DFT results

Calculations on Ti2Rh in I4/mmm (-3% uniaxial strain along [001]) with MS-PBEl yield a density of states within about 0.2 eV of the Fermi level of 0.460 states/eV per atom, a mean Fermi velocity of 4.024 10⁵ m/s, an energy relative to the unstrained cell of 8.702 meV/atom and a uniaxial stress, positive in tension of -5.809 GPa.

With r2SCAN, we obtain for orthorhombic MgTiPd$_{4}$ in Cmmm, #65 (at the lattice parameters of MgTiAu$_{4}$) a density of states within about 0.2 eV of the Fermi level of 0.669 states/eV per atom.

Calculations on ZrTa2Fe3 in P4/mmm with TPSS yield a density of states within about 0.2 eV of the Fermi level of 0.732 states/eV per atom, a spin polarisation near the Fermi level of 62.07 % and a largest spin moment on one atom of 1.013 μB.

With LDA, we obtain for tetragonal Y$_{5}$AuIn$_{4}$ in P4/mmm, #123 a density of states within about 0.2 eV of the Fermi level of 0.728 states/eV per atom.

With rev-vdW-DF2, we obtain for VMoNbS6 in Cm a density of states within about 0.2 eV of the Fermi level of 0.424 states/eV per atom.

Calculations on HfMo3C2N2 in C2/m with LDA yield a density of states within about 0.2 eV of the Fermi level of 0.264 states/eV per atom.

With PBEsol+SOC, we obtain for HfCo2P2 in I4/mmm a density of states within about 0.2 eV of the Fermi level of 0.493 states/eV per atom, a largest spin moment on one atom of 0.454 μB and a largest orbital moment on one atom, in size of 0.020 μB.

Calculations on CoCuAs in F-43m with r2SCAN yield a density of states within about 0.2 eV of the Fermi level of 0.858 states/eV per atom, a mean Fermi velocity of 4.396 10⁵ m/s, a shear modulus (Hill average) of 31.74 GPa, a Young's modulus (Hill average) of 88.98 GPa, an elastic constant C11 of 175.5 GPa and an elastic constant C12 of 138.4 GPa.

Calculations on cubic K$_{2}$NbRuO$_{6}$ in Fm-3m, #225 with r2SCAN yield a density of states within about 0.2 eV of the Fermi level of 0.540 states/eV per atom, a shear modulus (Hill average) of 120.3 GPa, a Young's modulus (Hill average) of 298.9 GPa, an elastic constant C11 of 411.1 GPa, an elastic constant C12 of 84.64 GPa and an elastic constant C44 of 97.89 GPa.

With BEEF-vdW, we obtain for V2Pt3 in Immm (at 4.5 GPa) a density of states within about 0.2 eV of the Fermi level of 0.880 states/eV per atom.

With OFR2, we obtain for monoclinic SnSeTe in C2/m, #12 (-0.5% (100) biaxial strain) (remark: doubtful: the average over energy may be far from the value at the Fermi level itself, and can even change the other way) a density of states within about 0.2 eV of the Fermi level of 0.409 states/eV per atom.

With HSE06, we obtain for TaW6Co in P4/mmm (on the lattice of TaW6Mo) a density of states within about 0.2 eV of the Fermi level of 0.350 states/eV per atom, a spin polarisation near the Fermi level of 10.67 % and a largest spin moment on one atom of 2.067 μB.